Computed values

According to PBE, CdGa2As2 (space group Cmmm) (remark: doubtful: it includes the strain energy of another functional's geometry) has a formation enthalpy of 0.17 eV per atom.